Computed values

1. P63mc CdBr2(0001) [4H polytype] on I4/mcm TlInSe2(100): r²SCAN+rVV10 with HSE06 band edges Ev(CdBr2) - Ev(TlInSe2) -2.16 eV, Ec(CdBr2) - Ec(TlInSe2) 0.780 eV
2. Ge (100) [Fd-3m]/MoSe2 (0001) [P6_3/mmc] heterostructure: r²SCAN+rVV10 with HSE06 band edges Ev(Ge) - Ev(MoSe2) 0.911 eV, Ec(Ge) - Ec(MoSe2) 0.180 eV
3. PbTe (100) [Fm-3m]/ZnWO4 (111) [P2/c] heterostructure: r²SCAN+rVV10 with HSE06 band edges Ev(PbTe) - Ev(ZnWO4) 3.05 eV, Ec(PbTe) - Ec(ZnWO4) -0.914 eV
4. InN (0001)A [P6_3mc]/HfO2 (111) [Fm-3m] heterostructure: r²SCAN+rVV10 with HSE06 band edges Ev(InN) - Ev(HfO2) 2.66 eV, Ec(InN) - Ec(HfO2) -2.09 eV
5. PrAlO3 (10-14) [R-3c]/Si (110) [Fd-3m] heterostructure: r²SCAN+rVV10 with HSE06 band edges (remark: 4f levels left out) Ev(PrAlO3) - Ev(Si) -3.94 eV, Ec(PrAlO3) - Ec(Si) 0.388 eV
6. Pnma YScO3(001) on Ia-3 La2O3(110): r²SCAN+rVV10 with HSE06 band edges Ev(YScO3) - Ev(La2O3) -0.214 eV, Ec(YScO3) - Ec(La2O3) 1.18 eV
7. TiO2 (101) [P4_2/mnm]/Mg2PN3 (100) [Cmc2_1] heterostructure, lattice match 2: r²SCAN+rVV10 with HSE06 band edges Ev(TiO2) - Ev(Mg2PN3) -0.648 eV, Ec(TiO2) - Ec(Mg2PN3) -2.42 eV
8. P63mc AlN(10-10) on Fm-3m SrO(100), fit 2: r²SCAN+rVV10 with HSE06 band edges Ev(AlN) - Ev(SrO) 0.702 eV, Ec(AlN) - Ec(SrO) 1.57 eV